Computed values

With PET-OMat-S (machine-learned potential), we obtain for LaRhGa₄Si₂ in P4/mmm a C44 of 53.78 GPa, a ν_VRH of 0.299, an isotropic aggregate V_P of 4.665 km s⁻¹, a v_t (polycrystal) of 2.500 km s⁻¹ and a Debye temperature from elastic constants of 312.6 K.